First-principles data

r²SCAN+rVV10 predicts that BaTeCl6 (space group C2/m) has an electron mass (at 14° from [101]) of 0.38 m_e, an electron mass (along b) of 0.60 m_e and an electron mass (along [10−1]) of 1.1 m_e.
r2SCAN meta-GGA gives Nb10SrSiO19 (space group P63) a hole mass (in the ab plane) of 8.1 m_e and a hole mass (along c) of 8.1 m_e.
r2SCAN meta-GGA predicts that the Y-Co-Au compound Y6Co2Au (space group Immm) has a states at the Fermi level per eV per atom of its element (Y 4d) of 0.88, a states at the Fermi level per eV per atom of its element (Co 3d) of 0.58 and a states at the Fermi level per eV per atom of its element (Au 5d) of 0.10.
r2SCAN meta-GGA gives Sr2RhCu3Sb4 (space group P-4m2) a states at the Fermi level per eV per atom of its element (Sr 4d) of 0.28, a states at the Fermi level per eV per atom of its element (Rh 4d) of 0.81, a states at the Fermi level per eV per atom of its element (Cu 3d) of 0.097, a states at the Fermi level per eV per atom of its element (Sb 5s) of 0.040 and a states at the Fermi level per eV per atom of its element (Sb 5p) of 0.36.
r2SCAN meta-GGA predicts that the Ca-Pd-Al compound CaPd2Al3 (space group P6/mmm) has a permittivity at 633 nm (ε1) of -5.2 and a permittivity at 633 nm (ε2) of 6.5.
r2SCAN meta-GGA predicts that Zr3Cu4Si4 (space group Immm) has a permittivity at 633 nm (ε1) of 12 and a permittivity at 633 nm (ε2) of 20.
r²SCAN+rVV10 predicts that Rb3LiMg2Cl8 (rubidium lithium magnesium chloride) (space group P-3m1) has an electron effective mass of 0.45 m_e.
r2SCAN meta-GGA gives L21 SnNbCo2 (remark: metallic, and in good metals electrons carry most of the heat) a bulk over shear modulus of 2.20, a longitudinal sound speed of 5.68 km/s, a transverse sound speed of 3.02 km/s, a mean sound speed of 3.37 km/s, a Debye temperature of 411 K and a minimum lattice thermal conductivity of 1.1 W/(m K).
r2SCAN meta-GGA predicts that the Ba-Mg-Sn compound BaMg4Sn3 (space group P4/mmm) has a mean Bader charge (Ba) of 1.26 e, a mean Bader charge (Mg) of 1.48 e and a mean Bader charge (Sn) of -2.39 e.
r2SCAN meta-GGA predicts that the Cr-Ru-Rh compound CrRuRh4 (space group C2/m) has a theoretical band gap of 0.0 eV.
r²SCAN with spin–orbit coupling predicts that Ba2ScVO6 (space group Fm-3m) has a valence spin splitting of 0.00 meV, a valence spin splitting coefficient α of 0.00 eV Å, a conduction spin splitting of 0.00 meV and a conduction spin splitting coefficient α of 0.00 eV Å.
r2SCAN meta-GGA predicts that the Ni-Pt-Zn compound Ni8Pt6Zn (space group P-1) has a states at the Fermi level per eV per atom of its element (Ni 3d) of 1.09, a states at the Fermi level per eV per atom of its element (Pt 5d) of 0.55 and a states at the Fermi level per eV per atom of its element (Zn 3d) of 0.012.